First-principles data

r2SCAN meta-GGA run on Y₂RuCuC (space group P4/mmm) finished: reflectance (450 nm) = 45 %, reflectance (550 nm) = 46 %, reflectance (633 nm) = 47 %, reflectance (650 nm) = 47 %
r2SCAN meta-GGA run on TaFe4Sn (space group F-43m) finished: reflectance (450 nm) = 52 %, reflectance (550 nm) = 58 %, reflectance (633 nm) = 56 %, reflectance (650 nm) = 55 %
r2SCAN+rVV10 run on PdPtBi₆ (space group R3̄) finished: reflectance (450 nm) = 69 %, reflectance (550 nm) = 72 %, reflectance (633 nm) = 76 %, reflectance (650 nm) = 76 %
r2SCAN meta-GGA run on ordered Sr₀.₂Ca₀.₈Au (space group P4/mmm) finished: reflectance (450 nm) = 41 %, reflectance (550 nm) = 34 %, reflectance (633 nm) = 59 %, reflectance (650 nm) = 63 %
r2SCAN meta-GGA run on Ni2BiAs (space group Pbcm) finished: reflectance (450 nm) = 48 %, reflectance (550 nm) = 57 %, reflectance (633 nm) = 64 %, reflectance (650 nm) = 66 %
r2SCAN meta-GGA run on MoNi6Zn (space group P4/mmm) finished: reflectance (450 nm) = 67 %, reflectance (550 nm) = 68 %, reflectance (633 nm) = 68 %, reflectance (650 nm) = 69 %
r2SCAN meta-GGA run on ordered LaPt₂Sn₀.₅Si₁.₅ (space group P4̄m2) finished: reflectance (450 nm) = 45 %, reflectance (550 nm) = 43 %, reflectance (633 nm) = 49 %, reflectance (650 nm) = 50 %
r2SCAN meta-GGA run on Ru₂Rh₃ (space group C2/m) finished: reflectance (450 nm) = 78 %, reflectance (550 nm) = 80 %, reflectance (633 nm) = 80 %, reflectance (650 nm) = 80 %
r2SCAN meta-GGA run on LaRhPtSn₂ (space group P4/nmm) finished: reflectance (450 nm) = 42 %, reflectance (550 nm) = 51 %, reflectance (633 nm) = 54 %, reflectance (650 nm) = 53 %
r2SCAN meta-GGA run on α-moly disilicide (space group I4/mmm) finished: reflectance (450 nm) = 52 %, reflectance (550 nm) = 46 %, reflectance (633 nm) = 44 %, reflectance (650 nm) = 44 %
r2SCAN meta-GGA run on ScZrRuGa (space group P4mm) finished: reflectance (450 nm) = 54 %, reflectance (550 nm) = 56 %, reflectance (633 nm) = 58 %, reflectance (650 nm) = 59 %
r2SCAN meta-GGA run on CuSi3P4 (space group Fmm2) finished: reflectance (450 nm) = 38 %, reflectance (550 nm) = 34 %, reflectance (633 nm) = 29 %, reflectance (650 nm) = 27 %
r2SCAN meta-GGA run on Sc₅Pd₄Ge₆ (space group Immm) finished: reflectance (450 nm) = 48 %, reflectance (550 nm) = 51 %, reflectance (633 nm) = 52 %, reflectance (650 nm) = 52 %
r2SCAN meta-GGA run on La₂MgIr₃Sb₄ (space group P4̄m2) finished: reflectance (450 nm) = 42 %, reflectance (550 nm) = 40 %, reflectance (633 nm) = 42 %, reflectance (650 nm) = 42 %
r2SCAN+U run on CrRhO₄ (space group Cmmm) finished: reflectance (450 nm) = 26 %, reflectance (550 nm) = 20 %, reflectance (633 nm) = 20 %, reflectance (650 nm) = 21 %
r2SCAN meta-GGA run on Mn₂Fe (space group I4/mmm) finished: reflectance (450 nm) = 54 %, reflectance (550 nm) = 53 %, reflectance (633 nm) = 62 %, reflectance (650 nm) = 64 %
r2SCAN meta-GGA run on NiGe (nickel monogermanide) (space group P6/mmm) finished: reflectance (450 nm) = 43 %, reflectance (550 nm) = 55 %, reflectance (633 nm) = 63 %, reflectance (650 nm) = 64 %
r2SCAN meta-GGA run on Hf₃AuN (space group Cmcm) finished: reflectance (450 nm) = 48 %, reflectance (550 nm) = 50 %, reflectance (633 nm) = 49 %, reflectance (650 nm) = 48 %
r2SCAN meta-GGA run on Pd₅AgAs (space group P4/mmm) finished: reflectance (450 nm) = 53 %, reflectance (550 nm) = 55 %, reflectance (633 nm) = 54 %, reflectance (650 nm) = 54 %
r2SCAN meta-GGA run on Ca₂Ni₄GeSb₃ (space group P4̄m2) finished: reflectance (450 nm) = 31 %, reflectance (550 nm) = 43 %, reflectance (633 nm) = 51 %, reflectance (650 nm) = 53 %
r2SCAN+rVV10 run on La2Pt2Te (space group P4/mbm) finished: reflectance (450 nm) = 46 %, reflectance (550 nm) = 44 %, reflectance (633 nm) = 51 %, reflectance (650 nm) = 52 %
r2SCAN meta-GGA run on Sc₄Pt₂CuAu (space group R3̄m) finished: reflectance (450 nm) = 21 %, reflectance (550 nm) = 37 %, reflectance (633 nm) = 55 %, reflectance (650 nm) = 58 %
r2SCAN meta-GGA run on Ba₂ZnGa₅ (space group Cmcm) finished: reflectance (450 nm) = 53 %, reflectance (550 nm) = 53 %, reflectance (633 nm) = 52 %, reflectance (650 nm) = 52 %
r2SCAN meta-GGA run on Ba₂Ni₂Sn₂N (space group C2/m) finished: reflectance (450 nm) = 41 %, reflectance (550 nm) = 43 %, reflectance (633 nm) = 45 %, reflectance (650 nm) = 45 %